Computed values

alpha-quartz SiO2 (P3221), C on O's site next to N on O's site, charge 0, C1 symmetry, local vibrational mode: the highest of 2, in a phonon gap by RPBE at r2SCAN's lattice (remark: its lab check passed, but had no case like this) → harmonic wavenumber 943 1/cm
otherwise H-covered Si(001)-2×1, band of the Ge-N stretch of NH2 bonded to Ge (mixed with the wag of NH2 bonded to Ge; the higher in wavenumber of 2 such; one mode per cell) at the reacting site after the step NH3(g) → NH2* + H* (at the two atoms of one dimer (bare Ge and bare Ge)), 2.4 nm² cell by PBEsol (remark: the product may have lower forms) → harmonic wavenumber 655 1/cm